CaLu2O4 in Cmcm was studied in DFT-r2SCAN (remark: without LO-TO splitting), where its highest-frequency Γ mode without LO–TO splitting equals 625 cm^-1.
Within DFT-PBEsol, Ti4NO in P2/m (with the lattice vectors of Ti4CO) (remark: without LO-TO splitting) is found to have a highest-frequency Γ mode without LO–TO splitting of 576 cm^-1.
Within DFT-PBEsol, ordered Cd0.5Zn0.5S in R3m ([0001], [11-20] shear strain component = +1.5%) (remark: without LO-TO splitting) is found to have a highest-frequency Γ mode without LO–TO splitting of 334 cm^-1.
ε-iron ([0001], [1-100] shear strain component = +0.75%) was studied in DFT-HSE06 (remark: without LO-TO splitting), where its highest-frequency Γ mode without LO–TO splitting equals 343 cm^-1.
Within DFT-PBEsol, chalcopyrite BeCN2 (remark: without LO-TO splitting) is found to have a highest-frequency Γ mode without LO–TO splitting of 1084 cm^-1.
Na2RhO2F in P-3m1 was studied in PET-OMat-S (machine-learned potential) (remark: without LO-TO splitting), where its highest-frequency Γ mode without LO–TO splitting equals 492 cm^-1.
Within DFT-r2SCAN, CGe3Si6 in Imm2 (remark: without LO-TO splitting) is found to have a highest-frequency Γ mode without LO–TO splitting of 538 cm^-1.
Within DFT-r2SCAN, ordered GaMo0.5W0.5O4F in P-4m2 (uniaxial strain ∥ [100]: +1.6%) (remark: without LO-TO splitting) is found to have a highest-frequency Γ mode without LO–TO splitting of 1016 cm^-1.
Within DFT-r2SCAN, Hg6S2Te3Se in Cm (with the lattice vectors of Cd6S2Te3Se) (remark: without LO-TO splitting) is found to have a highest-frequency Γ mode without LO–TO splitting of 246 cm^-1.
Within MACE-MPA-0 (machine-learned potential), FeNiSi2 in P4/mmm (remark: without LO-TO splitting) is found to have a highest-frequency Γ mode without LO–TO splitting of 366 cm^-1.
PtCo2Al in I-4m2 was studied in MACE-MPA-0 (machine-learned potential) (remark: without LO-TO splitting), where its highest-frequency Γ mode without LO–TO splitting equals 290 cm^-1.
Ni2SnSb in P-6m2 was studied in DFT-PBEsol (remark: without LO-TO splitting), where its highest-frequency Γ mode without LO–TO splitting equals 273 cm^-1.
La2AgIn3 in P3m1 (at 3 GPa) was studied in DFT-HSE06 (remark: without LO-TO splitting), where its highest-frequency Γ mode without LO–TO splitting equals 168 cm^-1.
NaCuC2 in P4/mmm (biaxially strained by +2% in the (110) plane, cell otherwise fixed) was studied in r2SCAN+D4 (remark: without LO-TO splitting), where its highest-frequency Γ mode without LO–TO splitting equals 1946 cm^-1.
ordered Ga0.4Al0.6P0.8As0.2 in Imm2 was studied in r2SCAN+D4 (remark: without LO-TO splitting), where its highest-frequency Γ mode without LO–TO splitting equals 472 cm^-1.
Sn2HfGeN4 in Cm (uniaxial strain ∥ [010]: +3%) was studied in r2SCAN+D3(BJ)-ATM (remark: without LO-TO splitting), where its highest-frequency Γ mode without LO–TO splitting equals 769 cm^-1.
ordered Ga0.25Al0.75Sb0.75As0.25 in Pm was studied in DFT-r2SCAN (remark: without LO-TO splitting), where its highest-frequency Γ mode without LO–TO splitting equals 352 cm^-1.
Within MACE-MPA-0 (machine-learned potential), W3CrSi2C6 in P3m1 (remark: without LO-TO splitting) is found to have a highest-frequency Γ mode without LO–TO splitting of 685 cm^-1.
La2AlSi2 in Immm was studied in HISS (remark: without LO-TO splitting), where its highest-frequency Γ mode without LO–TO splitting equals 341 cm^-1.
Within DFT-PBEsol, RbMgSbI6 in P312 (at 2 GPa) (remark: without LO-TO splitting) is found to have a highest-frequency Γ mode without LO–TO splitting of 238 cm^-1.
Within DFT-r2SCAN, HfTiNbN3 in I4mm (at 3 GPa) (remark: without LO-TO splitting) is found to have a highest-frequency Γ mode without LO–TO splitting of 664 cm^-1.
Within PET-MAD-S 1.6 (machine-learned potential), scandium monogermanide in Cmcm (+0.8% isotropic strain within the (001) plane) (remark: without LO-TO splitting) is found to have a highest-frequency Γ mode without LO–TO splitting of 261 cm^-1.
PbCr2O6 in P-31m was studied in DFT-r2SCAN (remark: without LO-TO splitting), where its highest-frequency Γ mode without LO–TO splitting equals 624 cm^-1.
Within DFT-PBEsol, D019 MoCo3 in P63/mmc (remark: without LO-TO splitting) is found to have a highest-frequency Γ mode without LO–TO splitting of 303 cm^-1.